DFT results

MgSi2O5 in P-1 by r2SCAN+rVV10 -> bulk modulus 159 GPa
Nb4Ca5O15 in P-3c1 by r²SCAN -> bulk modulus 151 GPa
Pt7Ti in Fm-3m by r²SCAN -> bulk modulus 263 GPa
Ir3Sr2O8 in C2/m by r²SCAN -> bulk modulus 129 GPa
anti-CdCl2-type Y2C, treated as non-magnetic by r2SCAN+rVV10 -> bulk modulus 68 GPa
Mn4N3 in P4/mmm by r²SCAN -> bulk modulus 149 GPa
Heusler InCu2Lu by PBEsol -> bulk modulus 105 GPa
B6C in R-3m by r²SCAN -> bulk modulus 221 GPa